Calculated properties

## tetragonal ordered CaSe0.5S0.5 (P4/mmm, no. 123)
GGA-PBE results
mean atomic volume: 25.0 Å3/atom

## α-quartz SiO2 (P3121, no. 152), (0001) slab, d_slab = 9.2 Å
PBEsol+D3(BJ) results
ionisation energy: 8.41 eV
measured: SiO2 (amorphous): ionisation energy 9.4 eV

## monoclinic Al4SnO8 (aluminum tin oxide) (C2/m, no. 12), Pb replacing Al (6-fold site), 12.5% Pb-doped
GGA-PBEsol results
unit-cell parameter a: 12.04 Å
unit-cell parameter b: 3.096 Å
unit-cell parameter c: 9.516 Å
⟨d⟩ from the doped site to its 6 NNs: 2.277 Å
volume change per atom: 7.655 %

## hexagonal TiReSi (titanium rhenium silicide) (P-62m, no. 189), (10-10) slab, d_slab = 19.7 Å
r²SCAN results
theoretical bandgap: 0.00 eV

## monoclinic InCu3O2 (indium copper oxide) (P2, no. 3), (100) slab, d_slab = 4.6 Å
GGA-PBE results
ionisation energy: 4.42 eV

## ZrTi3Si8 (Amm2), As substituting for Si (next to 2 Si, 4 Ti and 2 Zr), 1 in 24
r²SCAN results
unit-cell parameter a: 7.171 Å
unit-cell parameter b: 3.574 Å
unit-cell parameter c: 14.00 Å
⟨d⟩ from the doped site to its 8 NNs: 2.655 Å
volume change per atom: 0.592 %

## trigonal ordered Ga0.5Al0.5N (P3m1, no. 156), (11-20) slab, d_slab = 9.4 Å
PBEsol+D3 results
electron affinity χ: 3.43 eV

## tetragonal Fe12Pt3Pd intermetallic (I4/mmm, no. 139)
GGA-PBEsol results
unit-cell parameter a: 5.179 Å
unit-cell parameter c: 14.73 Å

## InN (indium nitride), (11-20) slab, d_slab = 5.4 Å
GGA-PBE results
ionisation energy: 5.19 eV

## monoclinic ordered In0.25Ga0.75N (Cm, no. 8), (010) slab, d_slab = 6.5 Å
r2SCAN+D3(BJ) results
electron affinity χ: 4.22 eV

## trigonal Ge3C (P3m1, no. 156), (11-20) slab, d_slab = 9.0 Å
revPBE+D3(BJ) results
workfunction: 4.31 eV

## tetragonal Ba3In2O5F2 (I4/mmm, no. 139), Pb replacing In, 1 of 4 replaced
vdW-DF-cx results
remark: doubtful: it includes the strain energy of another functional's geometry
substitution energy E_sub: 2.27 eV

## CuInHfO4 (Imma)
LDA results
remark: doubtful: a reported test of magnetic order or of stability may not show what is said of it
ΔEf: -2.34 eV atom⁻¹

## monoclinic Hf3ZrGe2Si6 (C2, no. 5)
GGA-PBE results
remark: doubtful: it includes the strain energy of another functional's geometry
excess enthalpy over a mechanical mixture of C2 Hf2GeSi3 and C2 Zr2GeSi3: -0.209 meV per atom

## monoclinic Mg2CdZnS2O2 (Pm, no. 6)
r²SCAN results
remark: doubtful: it includes the strain energy of another functional's geometry
ΔEf: -1.65 eV atom⁻¹

## trigonal PtS2 (platinum sulfide) (P-3m1, no. 164), 2D slab, 1L
PBE+D3(BJ) results
electron affinity χ: 4.58 eV

## YCrO3 (Pnma)
PET-OMat-S (machine-learned potential) results
remark: not the ground state
mean atomic volume: 11.4 Å3/atom

## hexagonal Pt2CdSn intermetallic (P-6m2, no. 187)
GGA-PBE results
unit-cell parameter a: 4.145 Å
unit-cell parameter c: 5.604 Å
mass per unit volume: 12.38 g cm⁻³
average distance from each atom to its closest neighbor: 2.770 Å
smallest interatomic separation: 2.767 Å

## Sn2Cu5Te7 (C2), In substituting for Cu (site 2 of 3), 10% In
GGA-PBEsol results
D(E) averaged from about 0.4 eV below to about 0.4 eV above EF: 0.243 states/eV per atom

## rhombohedral In4AlP3As2 (R3m, no. 160), (11-20) slab, d_slab = 4.2 Å
HSE03 results
theoretical bandgap: 2.25 eV

## tetragonal Ga2PN (P-4m2, no. 115)
LAK results
excess enthalpy over a mechanical mixture of F-43m GaP and F-43m GaN: 258.2 meV per atom

## BiSbSeTe2 (R3m), sheet, 2 layers
HSE06@PBE results
remark: doubtful
ionisation energy: 4.80 eV

## monoclinic SnGeSi4O12 (C2, no. 5)
rigid-ion Morse (force field) results
compression modulus: 138 GPa

## MoP (P-6m2), (11-20) surface, 8.0 Å film
GGA-PBE results
workfunction: 4.42 eV